Calculated properties

Within PET-MAD-S 1.6 (machine-learned potential), HfPtSi (space group F-43m) is found to have an E_f of -1.09 eV per atom.
Ba2ScNbO6 (space group Amm2) was studied in DFT (PBE), where its E_f equals -3.08 eV per atom.
Within PET-OMAD-S (machine-learned potential), cubic Cu2Te is found to have an E_f of 0.16 eV per atom. In experiments on Cu2Te (phase not stated), the formation enthalpy is -10 kcal/mol, or -0.145 eV/atom (298 K).
orthorhombic ordered Ba0.5Sr0.5HfO3 (space group #25) was studied in WC (remark: doubtful: it includes the strain energy of another functional's geometry), where its E_f equals -3.41 eV per atom.
rhombohedral Zr2CO (space group #166) was studied in MACE-MPA-0 (machine-learned potential), where its E_f equals -1.84 eV per atom.
Within DFT (LDA), Sn3CGe2 (space group P3m1) is found to have an E_f of 0.51 eV per atom.
trigonal SiGe2C (space group #156) was studied in DFT (PBE) (remark: doubtful: it includes the strain energy of another functional's geometry), where its E_f equals 0.67 eV per atom.
Mn2Fe3Ni5 (space group P2/m) was studied in MACE-MPA-0 (machine-learned potential), where its E_f equals -0.04 eV per atom.
Within PW91, fluorite TiO2 (space group #225) is found to have an E_f of -2.79 eV per atom. Measurements on TiO2 (phase not stated) find a formation enthalpy of -939.7 kJ/mol (298.15 K).
tetragonal ZnCa3O4 (space group #123) was studied in DFT (PBEsol), where its E_f equals -2.58 eV per atom.
Within MACE-MPA-0 (machine-learned potential), rhombohedral AlCuOSe (space group #160) (remark: doubtful: it includes the strain energy of another functional's geometry) is found to have an E_f of -0.91 eV per atom.
Within MACE-MPA-0 (machine-learned potential), hexagonal W2TaB6 (space group #191) is found to have an E_f of -0.27 eV per atom.
Within PET-MAD-S 1.6 (machine-learned potential), orthorhombic ordered AlP0.25Sb0.75 (space group #25) is found to have an E_f of -0.34 eV per atom.
Within revPBE, tetragonal WZrTe8 (space group #89) (remark: doubtful: it includes the strain energy of another functional's geometry) is found to have an E_f of -0.18 eV per atom.
monoclinic GeSiN2O (space group #9) was studied in DFT (PBE) (remark: doubtful: it includes the strain energy of another functional's geometry), where its E_f equals -1.06 eV per atom.
monoclinic PbHfGeSiO8 (space group #3) was studied in MACE-MPA-0 (machine-learned potential), where its E_f equals -2.17 eV per atom.
Within DFT (PBEsol), LuAl3O6 (space group R3) is found to have an E_f of -3.15 eV per atom.
Within DFT (PBEsol), SnGe2SeTe2 (space group P-3m1) is found to have an E_f of -0.19 eV per atom.
La3CrPbO8 (space group Cmcm) was studied in PBE+U, where its E_f equals -3.04 eV per atom.
tetragonal W4N3 (space group #139) was studied in MACE-MPA-0 (machine-learned potential), where its E_f equals -0.07 eV per atom.
Within rVV10, SnReS2Se2 (space group Cm) is found to have an E_f of -0.28 eV per atom.
Within DFT (LDA), monoclinic RuTiTa2O8 (space group #10) (remark: doubtful: it includes the strain energy of another functional's geometry) is found to have an E_f of -2.74 eV per atom.
Within DFT (PBE), Sr2RuNbO6 (space group P4/mmm) is found to have an E_f of -2.41 eV per atom.
Within PET-MAD-S 1.6 (machine-learned potential), monoclinic W2NbSi6 (space group #12) is found to have an E_f of -0.36 eV per atom.
Within DFT (LDA), hexagonal ReNbS2Se2 (space group #187) is found to have an E_f of -0.68 eV per atom.
trigonal MoNbSe3Te (space group #156) was studied in DFT (LDA) (remark: doubtful: it includes the strain energy of another functional's geometry), where its E_f equals -0.65 eV per atom.
Within PET-OMAD-S (machine-learned potential), trigonal AlGaNAs (space group #156) is found to have an E_f of -0.38 eV per atom.
Within DFT (PBEsol), tetragonal ZnBa2H6 (space group #139) is found to have an E_f of -0.43 eV per atom.
trigonal ordered Mg0.5Zn0.5O (space group #156) was studied in WC (remark: doubtful: it includes the strain energy of another functional's geometry), where its E_f equals -2.07 eV per atom.
trigonal ScLaO3 (space group #156) was studied in DFT (PBE), where its E_f equals -3.35 eV per atom.
Within MACE-MPA-0 (machine-learned potential), trigonal GaBN2 (space group #156) is found to have an E_f of -0.43 eV per atom.
Within DFT (PBEsol), Ti3CrN4 (space group Pm-3m) is found to have an E_f of -1.62 eV per atom.